Calculated properties

V3Rh2Pt (P4/mmm) by r2SCAN → density of electronic states g(E) within roughly 0.2 eV on either side of the Fermi level 0.983 states/eV per atom, ħω_p (directional average) 6.228 eV, ħω_p,ab 6.479 eV, ⟨ρλ⟩ (orientational average) 6.067 10⁻¹⁶ Ω m², basal-plane resistivity scaling figure of merit (ρ0λ) 5.390 10⁻¹⁶ Ω m², out-of-plane (c-axis) ρλ product 8.102 10⁻¹⁶ Ω m²
Fr2WOCl5 (I4mm), +3% biaxial strain in the (001) plane by r2SCAN (remark: doubtful: the average over energy may be far from the value at the Fermi level itself, and can even change the other way) → density of electronic states g(E) within roughly 0.2 eV on either side of the Fermi level 0.554 states/eV per atom
BaCuGe (P6_3/mmc) by OFR2 → density of electronic states g(E) within roughly 0.2 eV on either side of the Fermi level 0.728 states/eV per atom
Mg2La2Sb2N (I4/mmm) by r²SCAN+D3(BJ) → density of electronic states g(E) within roughly 0.2 eV on either side of the Fermi level 0.329 states/eV per atom